Task: estimate the HSE06 hybrid DFT result for La1 N2 S1 Ta1 in P4mm.
Answer: calculated direct gap E_g,dir 1.615 eV